Compound; Space group; Method; Formation energy from the elements [eV/atom]
Ba2NbO4; #139; PBEsol; -2.86
O16Pb7Si; #71; r2SCAN; -1.13
Er2Os2Al; Immm; r2SCAN; -0.50
Al3SeS3; I-43m; r2SCAN; -0.94
NbSTe; #160; r²SCAN+rVV10; -0.88
B6Er2Rh9; #191; r2SCAN; -0.71
TiSn15O32; Fmmm; r²SCANh; -1.95
Cu7Lu24O48Ti; #1; r²SCAN+U; -3.19
AlGeTe; R-3m; r²SCAN+D4; -0.33
RuSc2; #227; PBEsol; -0.37
Y2(CN2)3; R-3c; HSE06; -0.84
Ag11CuAl12Se12S12; P1; HSEsol; -0.83
AlAsCdSe; #160; HSE06; -0.67
Hf3N2Tl; #194; r2SCAN; -1.27
GeKLaSe4; #4; r²SCAN+rVV10; -1.38
CaGa2Se4; Fddd; HSE06; -1.15
Ba2S2Se2Si; #11; r²SCAN+rVV10; -1.83
Al5IrSc; #123; r2SCAN; -0.69
Cl2Nd2O7Ta2; #12; HSE06; -3.11
CuGdS2; #14; HSE06; -1.57
ScTe2; #71; r²SCAN+rVV10; -1.15
Co3GeSi2; #191; r2SCAN; -0.25
AlGdNi2; #51; r2SCAN; -0.49
MgGa2SiN4; I-42m; HSE06+D3; -0.99
CuGe2P3; #9; r2SCAN; -0.14
Sr2ScSbO6; P21/c; r²SCAN+rVV10; -3.04
AgCdGaTe3; #21; r²SCAN+rVV10; -0.35
chalcopyrite CuGaS2; -; r2SCAN; -0.71
Nb4O32P8PdRb3; #1; HSE06; -2.42
AlO(HNO3)13(XeF2)16(NO3)2(OH)·H2O; Cm; r²SCAN+D4; -0.58
C2Lu3Sb; #194; r2SCAN; -0.68
Bi2GeSe4; #160; r²SCAN+rVV10; -0.34